{"formula": "slab model of the orthorhombic Pca21 HfO2 (011) surface (free-standing, 8 cation layers)", "case": "polarization along c, per 37 Å² cell: 4 H2O on each side, 1 H⁺ removed from the positive side and added to the negative side", "xc": "one-shot HSE06 on r2SCAN+rVV10 orbitals and geometries", "remark": "not checked against measurements; some molecules are loosely bound and turn easily; sensitive to the arrangement of H; the k-mesh can miss a band edge", "ionisation energy (polarization's positive face) [eV]": 7.81, "ionisation energy (polarization's negative face) [eV]": 6.23, "electron affinity (polarization's positive face) [eV]": 2.31, "electron affinity (polarization's negative face) [eV]": 0.73, "calculated band gap (counting any surface states) [eV]": 5.5}
{"formula": "vacuum-separated Hf0.5Zr0.5O2 (111) slab containing 5 cation layers and constructed from the monoclinic structure (space group P21/c)", "case": "alternating Hf/Zr layers, coverage of 1 HF per 49 Å² surface cell on each side", "xc": "r2SCAN+rVV10", "remark": "the same calculation in HSE06 missed its lab check; sensitive to the arrangement of H; the k-mesh can miss a band edge", "ionisation energy (from the bulk band edge, mean of both faces) [eV]": 7.69}